Computed values

[DFT-r2SCAN] Mo2AuS4Br [Pmm2]: V/N = 22 Å³/atom